Simulation summary

1. cubic Mg₇Sn₂Sb₂ (space group Fd3̄m), temperature: 300, bands: hse06, carriers: electrons, doping: 19: perturbation theory (r²SCAN) electronic dielectric constant supplied to AMSET 12.2